Task: estimate the PBEsol+DMFT result for cubic Ta₆NiPt (space group No. 200).
Answer: largest lasting moment of a d shell in the paramagnet 0.073 μB, largest instantaneous moment of a d shell 1.088 μB and mass enhancement of the quasiparticles 1.050

Q: What does PBEsol+D3(BJ) give for rhombohedral Cd₆SeTe₅ (space group No. 146) (remark: doubtful: it includes the strain energy of another functional's geometry)?
A: The formation energy is -0.3 eV per atom.

Task: estimate the PBEsol result for tetragonal K₂HgSnSe₄ (space group No. 121) (ε_biax = -1.5% in the (001) plane).
Answer: lowest optical phonon at the zone centre (negative if imaginary) 37.97 cm⁻¹

Task: estimate the PET-OMAD-S (machine-learned potential) result for tetragonal LaCuAl₆ (space group No. 123).
Answer: bulk modulus 74 GPa

Q: What does DD-RSH-CAM give for monoclinic Tl₂PbI₄ (space group No. 12)?
A: The calculated band gap is 3.1 eV.

Task: estimate the HSEsol result for trigonal NbWSSe₃ (space group No. 156) (ε_biax = -0.8% in the (0001) plane).
Answer: calculated band gap 0.0 eV

Q: What does r2SCAN-L give for Cu4Ag4Ge (space group I4/mmm) (remark: doubtful: it includes the strain energy of another functional's geometry)?
A: The formation energy is 0.2 eV per atom.

Task: estimate the SevenNet-0+D3(BJ) (machine-learned potential) result for RbGaSbH (space group P3m1).
Answer: bulk modulus 27 GPa

Task: estimate the PBEsol result for tetragonal Mg₆GaSn (space group No. 123).
Answer: lowest optical phonon at the zone centre (negative if imaginary) 76.64 cm⁻¹, resistivity from phonons at 300 K (in the basal plane) 8.685 μΩ cm, resistivity from phonons at 300 K (along c) 9.007 μΩ cm, electron-phonon coupling constant λ 0.449 and electrons' mean free path at 300 K 12.18 nm

Q: What does r2SCAN+SOC give for In2Ga2PSbAs2 (space group Pm) (remark: doubtful: the gap is so narrow that the bands may be crossed or inverted)?
A: The calculated smallest direct gap is 0.114 eV.

Task: estimate the r2SCAN+rVV10 result for tetragonal Co₅SbTe₂ (space group No. 139).
Answer: elastic constant C33 53.43 GPa, elastic constant C44 20.86 GPa and Poisson's ratio (Hill average) 0.216

Task: estimate the PBEsol result for orthorhombic SrSnO₃ (space group No. 74) ([001], [100] shear strain component = +6.75%).
Answer: energy relative to the unstrained cell 10.42 meV/atom and shear stress 3.910 GPa

Q: What does PET-OMat-S (machine-learned potential) give for Ag3Sb11 (space group Cm)?
A: The formation energy is 0.1 eV per atom.

Q: What does MACE-MPA-0 (machine-learned potential) give for tetragonal MoNi₂Al (space group No. 123)?
A: The volume is 13 Å³ per atom.

Q: What does PBEsol give for triclinic Na₃InI₂Cl₄ (space group No. 2) (remark: without LO-TO splitting)?
A: The highest zone-center phonon is 231 cm⁻¹.

Task: estimate the MS-PBEl result for ZrNbWN3 (space group P-3m1).
Answer: density of states within about 0.4 eV of the Fermi level 0.365 states/eV per atom